baddeleyite-type HfO₂, La-Sn pair (LaHf–SnHf) by PBE0 -> binding energy of the complex (La_Hf[0] + Sn_Hf[0] → (La_Hf–Sn_Hf)[0], energy cost of separating the pair) 0.45 eV, binding energy of the complex (La_Hf[1-] + Sn_Hf[0] → (La_Hf–Sn_Hf)[1-], energy cost of separating the pair) 0.21 eV, binding energy of the complex (La_Hf[1-] + Sn_Hf[2-] → (La_Hf–Sn_Hf)[3-], energy cost of separating the pair) -0.14 eV
Mn₆Sn₆Tb (101̄1) [P6/mmm, hexagonal], top layer 2 Sn, then 3 Mn by r²SCAN -> vacuum work function 4.35 eV
chalcopyrite AlAs₂In [I4̄2d, tetragonal], interstitial As (Asᵢ), in the growth that favours it most by r2SCAN+rVV10 with HSE06 band edges (remark: further charges may be stable) -> formation energy in the +3 charge state with the Fermi level at the valence band maximum 2.32 eV, formation energy in the +2 charge state with the Fermi level at the valence band maximum 2.50 eV, formation energy in the +1 charge state with the Fermi level at the valence band maximum 2.42 eV, formation energy in the 0 charge state with the Fermi level at the valence band maximum 3.16 eV, formation energy in the -1 charge state with the Fermi level at the valence band maximum 4.21 eV
C₃Sc₄ [I4̄3d, cubic], Sc vacancy defect (VSc) by r2SCAN with HSE06 band edges -> zero-phonon line for hole capture in charge state +2 0.68 eV, lattice reorganization energy λ (h⁺ capture, initial q = +2) 0.18 eV, emission maximum assuming radiative hole capture by a center of charge +2 0.50 eV, emission linewidth at room temperature for hole capture by the +2 charge state 0.23 eV
SrSn₂Cl₆·5H₂O [C2/c, monoclinic], In replacing Sn (InSn) by r2SCAN+rVV10 with HSE06 band edges -> FWHM at room temperature of the luminescence from electron capture by a centre of charge 0 0.69 eV
cubic O₃SrTi, neutral Ti vacancy defect (VTi), Ti-rich by r²SCAN -> ΔE_f 14.41 eV
beta-N₄Si₃ [P6₃/m, hexagonal], P-Ti pair (PSi–TiSi) by HSE (remark: some electrons of P_Si–Ti_Si(-4) may be the host's own; P_Si–Ti_Si(-4) may not be converged; some electrons of P_Si(-3) may be the host's own) -> binding energy of the complex (P_Si[3-] + Ti_Si[1-] → (P_Si–Ti_Si)[4-], energy cost of separating the pair) -0.92 eV
SrMnRhGe2 [I-4m2], (103) surface, ending in Mn over Ge by r²SCAN -> vacuum work function 3.39 eV
GeMg₂Se₄ [Pnma, orthorhombic], Se-on-Ge antisite (SeGe) by r2SCAN with HSE06 band edges (remark: further charges may be stable) -> N_unpaired (q = +1) 1, N_unpaired (q = 0) 0.00, N_unpaired (q = -1) 1, N_unpaired (q = -2) 0.00
Cu₂In₂SSe₃ [C2, monoclinic], Cu vacancy diffusion, ion charge: 1, path: the easiest that leads in all three directions by r2SCAN on a learned potential's paths -> E_m (3D) 1.13 eV
NiPtSi₂ [P2₁/m, monoclinic], dilute Ir impurity by r²SCAN (remark: it replaces Ni; with a chemical potential of -0.9 eV for the replaced atom) -> heat of solution with respect to the pure elemental solute -1.65 eV
Ti0.5Mn0.5B2 [P6/mmm], random alloy by r²SCAN -> V/N 8.3 Å³ per atom